Simulation summary

- Cd6SSe3Te2 (P3m1, no. 156): PET-OMat-S+D3(BJ) (machine-learned potential) heat of formation -0.5 eV atom⁻¹
- PtSn4 (P4/nbm): PBEsol heat of formation -0.3 eV atom⁻¹
- Cd4Zn3SeTe6 (R3m, no. 160): PET-MAD-S 1.6 (machine-learned potential) heat of formation -0.6 eV atom⁻¹
- Zr3GeO8 (Amm2): r²SCAN heat of formation -3.2 eV atom⁻¹
- RbC8 (P6/mmm, no. 191): PET-MAD-S 1.6 (machine-learned potential) heat of formation -0.1 eV atom⁻¹; vs experimental value: RbC8 (Fddd): formation enthalpy -47.8 kJ/mol
- BaPtGe (P213): PET-OMat-S (machine-learned potential) heat of formation -0.8 eV atom⁻¹
- BeGeAs2 (P3m1, no. 156): SCAN (remark: doubtful: it includes the strain energy of another functional's geometry) heat of formation -0.2 eV atom⁻¹
- TlIn2P3 (P3m1, no. 156): PBE+D3(BJ) heat of formation 0.0 eV atom⁻¹
- HfTiGa4 (Pmmm, no. 47): PET-OMat-S (machine-learned potential) heat of formation -0.3 eV atom⁻¹
- WIrO4 (P-42_1m, no. 113): PBEsol heat of formation -1.4 eV atom⁻¹
- Ti2Nb (P-3m1): PBEsol (remark: doubtful: it includes the strain energy of another functional's geometry) heat of formation 0.1 eV atom⁻¹
- TiTaSi4 (F222, no. 22): r²SCAN (remark: doubtful: it includes the strain energy of another functional's geometry) heat of formation -0.5 eV atom⁻¹